## TaLaO4 (C2/c)
GGA-PBEsol results
ρ_calc: 7.851 g/cm3
average nearest-neighbor distance: 1.985 Å
a-axis lattice constant: 7.178 Å
lattice constant b: 11.38 Å
cell length c: 5.121 Å
angle β between the conventional lattice vectors a and c: 129.0 deg

## Na4Cd2CS2 (P4/mmm)
GGA-PBE results
ρ_calc: 3.402 g/cm3
average nearest-neighbor distance: 2.633 Å
a-axis lattice constant: 4.746 Å
cell length c: 8.515 Å
average distance from the Cd site to its 2 nearest neighbors: 2.373 Å

## MoCoSi2 (P4/mmm)
GGA-PBE results
ρ_calc: 6.975 g/cm3
average nearest-neighbor distance: 2.537 Å
a-axis lattice constant: 4.104 Å
cell length c: 2.984 Å
average distance from the Mo site to its 12 nearest neighbors: 2.658 Å

## Ba2SbNbO6 (Amm2)
r²SCAN results
ρ_calc: 6.435 g/cm3
average nearest-neighbor distance: 2.159 Å
a-axis lattice constant: 8.389 Å
lattice constant b: 5.993 Å
cell length c: 6.008 Å
average distance from the Sb site to its 6 nearest neighbors: 2.174 Å

## Au2C3I (R-3m)
GGA-PBEsol results
ρ_calc: 9.792 g/cm3
average nearest-neighbor distance: 2.109 Å
a-axis lattice constant: 6.247 Å
cell length c: 16.76 Å
average distance from the C site to its 3 nearest neighbors: 2.108 Å

## Na6PBi (P-6m2)
GGA-PBE results
ρ_calc: 2.843 g/cm3
average nearest-neighbor distance: 2.973 Å
a-axis lattice constant: 5.236 Å
cell length c: 9.295 Å
average distance from the P site to its 11 nearest neighbors: 3.193 Å

## SnSiO4 (Pmma)
GGA-PBE results
ρ_calc: 2.579 g/cm3
average nearest-neighbor distance: 1.719 Å
a-axis lattice constant: 5.577 Å
lattice constant b: 5.751 Å
cell length c: 8.465 Å
average distance from the Sn site to its 4 nearest neighbors: 1.914 Å

## Al3In3P3Sb2As (Amm2)
r²SCAN results
ρ_calc: 4.452 g/cm3
average nearest-neighbor distance: 2.509 Å
a-axis lattice constant: 12.83 Å
lattice constant b: 8.346 Å
cell length c: 11.66 Å

## ScIn3O6 (R3)
GGA-PBE results
ρ_calc: 6.273 g/cm3
average nearest-neighbor distance: 2.121 Å
a-axis lattice constant: 5.508 Å
cell length c: 14.67 Å
average distance from the Sc site to its 6 nearest neighbors: 2.148 Å

## PtCoSi2 (P21/m)
GGA-PBE results
ρ_calc: 9.533 g/cm3
average nearest-neighbor distance: 2.329 Å
a-axis lattice constant: 5.274 Å
lattice constant b: 3.448 Å
cell length c: 5.943 Å
angle β between the conventional lattice vectors a and c: 90.69 deg

## Ba2HfZrO6 (Fm-3m)
GGA-PBE results
ρ_calc: 7.082 g/cm3
average nearest-neighbor distance: 2.278 Å
a-axis lattice constant: 8.437 Å
average distance from the Ba site to its 8 nearest neighbors: 2.983 Å

## PtPbCSn (P3m1)
rev-vdW-DF2 results
ρ_calc: 10.43 g/cm3
average nearest-neighbor distance: 2.374 Å
a-axis lattice constant: 3.654 Å
cell length c: 14.68 Å
avg. 1NN shell distance (Pt site): 2.658 Å

## ZnPb3SSe3 (R3m)
GGA-PBE results
ρ_calc: 6.083 g/cm3
average nearest-neighbor distance: 2.596 Å
a-axis lattice constant: 8.364 Å
cell length c: 12.92 Å
average distance from the Pb site to its 4 nearest neighbors: 2.959 Å

## GaSc3YN5 (I4mm)
GGA-PBEsol results
ρ_calc: 5.200 g/cm3
average nearest-neighbor distance: 2.147 Å
a-axis lattice constant: 3.227 Å
cell length c: 22.30 Å
average distance from the Ga site to its 6 nearest neighbors: 2.217 Å

## InBAl2Sb4 (Pmm2)
GGA-PBEsol results
ρ_calc: 5.087 g/cm3
average nearest-neighbor distance: 2.499 Å
a-axis lattice constant: 4.205 Å
lattice constant b: 8.550 Å
cell length c: 6.053 Å
average distance from the B site to its 4 nearest neighbors: 2.359 Å

## WTiO5 (I4mm)
GGA-PBE results
ρ_calc: 4.160 g/cm3
average nearest-neighbor distance: 1.861 Å
a-axis lattice constant: 5.176 Å
cell length c: 9.290 Å
average distance from the Ti site to its 5 nearest neighbors: 1.899 Å